Computed values

Q: What does r²SCAN give for Ti<sub>3</sub>Co<sub>2</sub>Ga (space group P4/mmm)?
A: The net magnetic moment μ is 0.48 μB per atom.

Task: estimate the r2SCAN+U result for BaYVO<sub>4</sub> (space group Pnma).
Answer: net magnetic moment μ 0.00 μB per atom

Q: What does r²SCAN give for Ni<sub>2</sub>Ru<sub>3</sub>Rh<sub>6</sub> (space group P-1)?
A: The net magnetic moment μ is 0.00 μB per atom.

Task: estimate the r²SCAN result for La<sub>3</sub>NiInS<sub>7</sub> (space group P6<sub>3</sub>).
Answer: net magnetic moment μ 0.00 μB per atom